First-principles data

Compound; Space group; Theory; Remark; Highest-frequency Γ mode without LO–TO splitting [cm^-1]
CdHgSSe; P3m1; Stillinger-Weber (force field); without LO-TO splitting; 357